Within MS-PBEl, GaAl₂N₃ in P3m1 (+2% isotropic strain within the (0001) plane) is found to have a volume of 11.2 Å³/atom.
CaO3 in Aea2 (+0.5% biaxial strain in the (001) plane) was studied in GGA-PBEsol, where its lowest optical phonon at the zone centre (negative if imaginary) equals 87.61 cm⁻¹, its mean electronic relative permittivity equals 3.273 and its long-wavelength refractive index (mean over directions) equals 1.809.